Task: estimate the WC result for the (110) surface plane of B2 AgSc (space group Pm-3m) (d_slab = 12.0 Å).
Answer: work function 3.13 eV

Task: estimate the PBEsol result for the (110) surface of Co2FeAl (space group Fm-3m) (8.0 Å film).
Answer: work function 4.86 eV

Task: estimate the r2SCAN result for the (001) surface plane of TiN (titanium nitride) (d_slab = 10.4 Å).
Answer: work function 2.67 eV
Measurements on TiN (Fm-3m) find a work function of 4.5 eV (approximate value).

Q: What does r2SCAN+rVV10 give for a (100) film of WRuO4 (about 10 Å thick ({110} on the underlying tetragonal axes))?
A: The work function is 5.69 eV.

Q: What does revPBE give for the (11-20) surface plane of hexagonal HfMoN2 (hafnium molybdenum nitride) (space group P-6m2) (d_slab = 7.3 Å)?
A: The work function is 3.54 eV.

Task: estimate the vdW-DF-cx result for the (001) surface plane of B20 NiSi (d_slab = 9.0 Å).
Answer: work function 4.73 eV
In experiments on NiSi (Pnma), the work function is 4.84 eV.

Task: estimate the PBEsol result for the (100) surface plane of rutile-type WO2 (d_slab = 10.0 Å).
Answer: work function 6.03 eV
In experiments on WO2 (P21/c), the work function is 4.95 eV.

Q: What does PBEsol give for the (10-10) surface of Au2CuSn3 (space group P-3m1) (11.1 Å film)?
A: The work function is 4.38 eV.